the elementary step HI* → H* + I* on the Si-terminated NiSi2(111) surface bearing 6.9 pre-adsorbed I per nm² (surface cell area 1.15 nm²) was studied in RPBE//rev-vdW-DF2 (remark: the clean surface's value is doubtful), where its energy of the transition state less that on the clean surface, both relative to the gas equals 0.63 eV.

Within rev-vdW-DF2, the reaction (CH3)3CNH2* → CH3C(CH2)(CH3)NH2* + H* on Ru(0001) precovered with 1.9 (MeCp) per nm² (1.59 nm² cell) (remark: this method missed its lab check on clean surfaces' barriers; the clean surface's cell may differ in width) is found to have an energy of the transition state less that on the clean surface, both relative to the gas of 0.46 eV.

Within rev-vdW-DF2, the reaction IrF6* → IrF5* + F* on Ir(111) precovered with 15.5 Zn per nm² (1.03 nm² cell) (remark: this method missed its lab check on clean surfaces' barriers; it binds differently on the clean surface) is found to have an energy of the transition state less that on the clean surface, both relative to the gas of -1.25 eV.

Within rev-vdW-DF2, the CH3CH2I* → C2H5* + I* step on the (111) facet of Rh precovered with 1.3 hfac per nm² (1.57 nm² cell, hfac: hexafluoroacetylacetonate) (remark: this method missed its lab check on clean surfaces' barriers; the clean surface's cell may differ in width; further bonds break past the saddle) is found to have an energy of the transition state less that on the clean surface, both relative to the gas of -0.36 eV.

Within RPBE//rev-vdW-DF2, the reaction Mo(CH2CHCH2)Cp(CO)2* + O* → Mo(CH2CHCH2)(CO)2* + cyclo[CH(O)CHCHCHCH]* on Mo(110) precovered with 9.1 O per nm² (surface cell area 1.75 nm²) (remark: the layer rearranges into a higher form than its reference, and a lower one may exist; the clean surface's value is doubtful; the barrier may be too low, as DFT didn't follow the whole path; only an estimate, as no saddle converged; the clean surface's cell may differ in width; it binds differently on the clean surface) is found to have an energy of the transition state less that on the clean surface, both relative to the gas of 2.85 eV.

Within rev-vdW-DF2, the reaction Cu(Me-amd)* → Cu* + Me-amd* on Al-terminated θ-CuAl2(001) precovered with 2.7 CH3CH(CH2)CH3 per nm² (1.46 nm² cell, Me-amd: N,N'-dimethylacetamidinate) (remark: this method missed its lab check on clean surfaces' barriers; the saddle has no imaginary mode on a rigid slab; the surface itself rearranges; the search may have missed a lower arrangement of the layer; the clean surface was searched harder than the layer) is found to have an energy of the transition state less that on the clean surface, both relative to the gas of -0.18 eV.

Within r²SCAN+rVV10//rev-vdW-DF2, the reaction Ti(N(CH3)2)2Cl2* → Ti(N(CH3)2)Cl2* + N(CH3)2* on Si-terminated C54-TiSi2(111) precovered with 3.7 N(CH3)2 per nm² (surface cell area 1.36 nm²) (remark: the same calculation in rev-vdW-DF2 missed its lab check on clean surfaces' barriers; the barrier may be too high, as the path starts above the reactants' lowest state; the layer rearranges into a higher form than its reference, and a lower one may exist; it binds differently on the clean surface) is found to have an energy of the transition state less that on the clean surface, both relative to the gas of 3.38 eV.

Within RPBE//rev-vdW-DF2, *Al(CH3)Cl decomposition to *AlCl + *CH3 over the Al-terminated (110) facet of Al3Ta already covered by 9.3 C adatoms per nm² (surface cell area 1.4 nm²) (remark: the layer has a lower arrangement that the search missed; the surface itself rearranges; the search may have missed a lower arrangement of the layer; may include a further rebuilding of the surface; the clean surface was searched harder than the layer; only an estimate, as no saddle converged) is found to have an energy of the transition state less that on the clean surface, both relative to the gas of -1.29 eV.

Within r²SCAN+rVV10//rev-vdW-DF2, the splitting of surface-bound SiH2I2 into adsorbed SiH2I and one iodine adatom on the silicon-terminated (112) face of tetragonal WSi2 precovered with 12.9 oxygen atoms per square nanometer (surface cell area 1.24 nm²) (remark: the same calculation in rev-vdW-DF2 missed its lab check on clean surfaces' barriers; the surface itself rearranges; may include a further rebuilding of the surface; only an estimate, as no saddle converged; it binds differently on the clean surface) is found to have an energy of the transition state less that on the clean surface, both relative to the gas of 1.30 eV.

the reaction Pt(CH3)3(Cp)* → Pt(CH3)3* + (Cp)* on Si-terminated PtSi(011) (axes b < a < c) precovered with 3.8 N(CH3)2 per nm² (surface cell area 1.58 nm²) was studied in RPBE//rev-vdW-DF2 (remark: the clean surface's value is doubtful; DFT didn't follow the whole path; it binds differently on the clean surface), where its energy of the transition state less that on the clean surface, both relative to the gas equals 1.91 eV.

Within RPBE//rev-vdW-DF2, the reaction ScCp2Cl* → Sc(cyclo[CCHCHCHCH])CpCl* + H* on Al/Sc-terminated Al3Sc(111) precovered with 6.9 Cl per nm² (2.03 nm² cell) is found to have an energy of the transition state less that on the clean surface, both relative to the gas of 1.55 eV.

Within rev-vdW-DF2, the reaction Al(CH3)* → Al* + CH3* on Al/Rh-terminated RhAl(110) precovered with 15.8 Al per nm² (surface cell area 1.01 nm²) (remark: this method missed its lab check on clean surfaces' barriers) is found to have an energy of the transition state less that on the clean surface, both relative to the gas of 0.67 eV.

Within r²SCAN+rVV10//rev-vdW-DF2, SiH3CH3(ads) → SiH2CH3(ads) + H(ads) on CoSi2(111) (Si termination, Si precoverage 16.1 nm⁻²) (surface cell area 1.12 nm²) (remark: the same calculation in rev-vdW-DF2 missed its lab check on clean surfaces' barriers; it binds differently on the clean surface) is found to have an energy of the transition state less that on the clean surface, both relative to the gas of 0.30 eV.

Within r²SCAN+rVV10//rev-vdW-DF2, the reaction Si2Cl6* → 2 SiCl3* on Co/Si-terminated CoSi(100) precovered with 1.9 (Cp) per nm² (surface cell area 1.56 nm²) (remark: the same calculation in rev-vdW-DF2 missed its lab check on clean surfaces' barriers; the barrier may be far too high, as the path may not begin at the reactant's lowest pose; the slab's lower magnetic state isn't used; the clean surface's value is doubtful; the clean surface's cell may differ in width) is found to have an energy of the transition state less that on the clean surface, both relative to the gas of 1.04 eV.

SiHCl3* → SiHCl2* + Cl* on Si-terminated tetragonal MoSi2(112) with 8.1 Cl/nm² preadsorbed (surface cell area 1.24 nm²) was studied in rev-vdW-DF2 (remark: this method missed its lab check on clean surfaces' barriers; the layer has a lower arrangement that the search missed; the surface itself rearranges; the layer rearranges into a higher form than its reference, and a lower one may exist; may include a further rebuilding of the surface; it binds differently on the clean surface), where its energy of the transition state less that on the clean surface, both relative to the gas equals 2.16 eV.